Compound	Symmetry	Method	Result	experimental value
trigonal Pd3CuZn5	P-31m, no. 162	r2SCAN	D_calc 9.57 g/cc; decomposition energy (negative if stable) 38 meV atom⁻¹; cohesive energy of the solid 3.02 eV per atom; DOS(EF) 0.32 per eV per atom	-
AgPb2Cu2V3O12	I41/a	r2SCAN+U	D_calc 6.37 g/cc; decomposition energy (negative if stable) 25 meV atom⁻¹	-
orthorhombic CsCuO	Cmce, no. 64	r2SCAN+U	D_calc 4.85 g/cc; decomposition energy (negative if stable) 33 meV atom⁻¹	-
trigonal Ta2V4O9	P-3c1, no. 165	r2SCAN+U	D_calc 7.03 g/cc; decomposition energy (negative if stable) -9 meV atom⁻¹	-
triclinic Li3CaSbO5	P-1, no. 2	r2SCAN	D_calc 4.10 g/cc; decomposition energy (negative if stable) 1 meV atom⁻¹; cohesive energy of the solid 4.60 eV per atom	-
YNiO3	Pbcm	r2SCAN	D_calc 5.28 g/cc; decomposition energy (negative if stable) 149 meV atom⁻¹; cohesive energy of the solid 5.83 eV per atom	-
GeSiBr	P63/mmc	r2SCAN	D_calc 3.83 g/cc; decomposition energy (negative if stable) 52 meV atom⁻¹; cohesive energy of the solid 3.62 eV per atom	-
trigonal Rb3MgTiBr9	P-31m, no. 162	r2SCAN	D_calc 3.82 g/cc; decomposition energy (negative if stable) 16 meV atom⁻¹; cohesive energy of the solid 3.21 eV per atom	-
rhombohedral sodium metatantalate	R3c, no. 161	r2SCAN	D_calc 7.07 g/cc; decomposition energy (negative if stable) -53 meV atom⁻¹; cohesive energy of the solid 6.41 eV per atom	NaTaO3 (perovskite type, Pnma): density = 7.119 g/cm³ (X-ray cell volume)
orthorhombic Ga2SbAs	Pmn2_1, no. 31	r2SCAN+rVV10	D_calc 5.51 g/cc; cohesive energy of the solid 3.28 eV per atom	-
Sr3LaAgMn2O9	P321	r2SCAN+U	D_calc 5.98 g/cc; decomposition energy (negative if stable) 29 meV atom⁻¹	-
kesterite Ag2ZnSnTe4	-	r2SCAN	D_calc 5.87 g/cc; decomposition energy (negative if stable) -11 meV atom⁻¹; cohesive energy of the solid 2.72 eV per atom	-
In2S3	I41/amd	r2SCAN	D_calc 4.50 g/cc; decomposition energy (negative if stable) -36 meV atom⁻¹; cohesive energy of the solid 3.50 eV per atom	density = 4.61 g/cm³ (β), cohesive energy = 3.45 eV per atom (heats of formation)
orthorhombic CuGe2O5	Pmma, no. 51	r2SCAN	D_calc 4.59 g/cc; decomposition energy (negative if stable) 70 meV atom⁻¹; cohesive energy of the solid 4.72 eV per atom	-
MgZnAsBr	P-3m1	r2SCAN	D_calc 4.46 g/cc; decomposition energy (negative if stable) 16 meV atom⁻¹; cohesive energy of the solid 2.74 eV per atom	-
orthorhombic PbBi8Se	Imm2, no. 44	r2SCAN+rVV10	D_calc 9.51 g/cc; decomposition energy (negative if stable) 54 meV atom⁻¹; cohesive energy of the solid 2.70 eV per atom; DOS(EF) 0.06 per eV per atom	-
rhombohedral NiPdO3	R-3, no. 148	r2SCAN+U	D_calc 6.86 g/cc; decomposition energy (negative if stable) -25 meV atom⁻¹	-
As2S3	P63	rev-vdW-DF2	D_calc 3.20 g/cc	As2S3 (orpiment, P21/c): density = 3.5 g/cm³ (specific gravity)
orthorhombic ScGe3	Cmcm, no. 63	r2SCAN	D_calc 5.91 g/cc; decomposition energy (negative if stable) 63 meV atom⁻¹; cohesive energy of the solid 4.30 eV per atom; DOS(EF) 0.31 per eV per atom	-
orthorhombic Cs2Cu2GeO4	Fddd, no. 70	r2SCAN+U	D_calc 4.16 g/cc; decomposition energy (negative if stable) 61 meV atom⁻¹	-
tetragonal TlIn3Te4	I422, no. 97	r2SCAN	D_calc 6.52 g/cc; decomposition energy (negative if stable) 47 meV atom⁻¹; cohesive energy of the solid 2.73 eV per atom	-
rhombohedral NiCu3Ga4Al4	R-3m, no. 166	r2SCAN	D_calc 5.71 g/cc; decomposition energy (negative if stable) 28 meV atom⁻¹; cohesive energy of the solid 3.73 eV per atom; DOS(EF) 0.27 per eV per atom	-
hexagonal NaTaO2	P6_3/mmc, no. 194	r2SCAN	D_calc 9.02 g/cc; decomposition energy (negative if stable) 24 meV atom⁻¹; cohesive energy of the solid 6.11 eV per atom	-
triclinic MgNiP2O7	P1, no. 1	r2SCAN+U	D_calc 3.64 g/cc; decomposition energy (negative if stable) 21 meV atom⁻¹	-